CsNaPH in P3m1 by DFT (PBEsol) -> formation energy from the elements -0.3 eV per atom
ordered Zr$_{0.8}$Ti$_{0.2}$N in I4/m by MACE-MPA-0 (machine-learned potential) -> formation energy from the elements -1.7 eV per atom
YAgZrS$_4$ in Imma by HSE06 hybrid DFT -> formation energy from the elements -1.6 eV per atom
Ti$_2$PtCuAl$_2$ in P$\bar{6}$m2 by HSE06 hybrid DFT (remark: doubtful: it includes the strain energy of another functional's geometry) -> formation energy from the elements -0.7 eV per atom
LiMg$_3$Rh$_4$Zn$_4$ in Cm by HSE06 hybrid DFT (remark: doubtful: it includes the strain energy of another functional's geometry) -> formation energy from the elements -0.5 eV per atom
ScPO$_4$ (scandium orthophosphate) in Cmcm by GAM -> formation energy from the elements -2.6 eV per atom
In3As2Sb in Cmc21 by r2SCAN meta-GGA -> formation energy from the elements -0.3 eV per atom
SnGe$_4$Si in Cm by HSE06 hybrid DFT -> formation energy from the elements 0.1 eV per atom
Ba3PbO5 in P-43m by DFT (PBEsol) -> formation energy from the elements -2.1 eV per atom
CaAuBi2 in P4/nmm by HSE06 hybrid DFT (remark: doubtful: it includes the strain energy of another functional's geometry) -> formation energy from the elements -0.5 eV per atom
Ti$_2$Pd$_3$Au$_4$ in C2/m by r2SCAN+rVV10+SOC (remark: doubtful: it includes the strain energy of another functional's geometry) -> formation energy from the elements -0.5 eV per atom
Ra4Mg4SbP3H4 in P3m1 by HSE06 hybrid DFT -> formation energy from the elements -0.8 eV per atom
Fe$_2$Ga$_3$ in P$\bar{3}$m1 by MACE-MPA-0 (machine-learned potential) -> formation energy from the elements -0.1 eV per atom
CoRuCu$_{10}$ in Cm by r2SCAN meta-GGA -> formation energy from the elements 0.1 eV per atom
InAl$_4$As$_3$Sb$_2$ in Imm2 by MACE-MPA-0 (machine-learned potential) -> formation energy from the elements -0.3 eV per atom
ScGeTe3 in P21/m by rVV10 -> formation energy from the elements -0.6 eV per atom
CsLiCdO$_2$ in P$\bar{1}$ by r2SCAN meta-GGA -> formation energy from the elements -1.5 eV per atom
Ca8Mg2Rh in C2/m by PET-MAD-S 1.6 (machine-learned potential) -> formation energy from the elements -0.1 eV per atom
Mg$_4$TaNbO$_9$ in P3c1 by r2SCAN meta-GGA -> formation energy from the elements -3.1 eV per atom
Mg6ZnInGa in P-62c by SevenNet-0 (machine-learned potential) -> formation energy from the elements -0.1 eV per atom
GaB$_2$N$_3$ in Amm2 by RPA@r2SCAN -> formation energy from the elements -0.8 eV per atom
MnFe$_3$PtNi$_3$ in P4mm by SevenNet-0 (machine-learned potential) -> formation energy from the elements 0.0 eV per atom
InGaSe$_3$ in Cc by r2SCAN+D3(BJ)-ATM -> formation energy from the elements -0.7 eV per atom
NiTa$_2$F$_{12}$ in P$\bar{1}$ by r2SCAN+rVV10 -> formation energy from the elements -3.3 eV per atom